DFT results

Formula & Space group & Theory & Average distance from Fe to its 7 nearest neighbors [Å] & Average distance from Cu to its 7 nearest neighbors [Å] \\
\hline
Ga10Cu3FeBa2 & #8 & PBEsol & 2.427 & 2.517 \\